[HSE06 hybrid DFT] BaCu2O2 [I41/amd], K on Ba's site: (0/-) level relative to the valence band maximum = 0.07 eV, (0/-) level's depth below the conduction band minimum = 2.52 eV